With MACE-MPA-0 (machine-learned potential), we obtain for YScIr [P-62m] a frequency of the lowest Γ-point optical mode (negative values denote imaginary frequencies) of 54.30 cm⁻¹.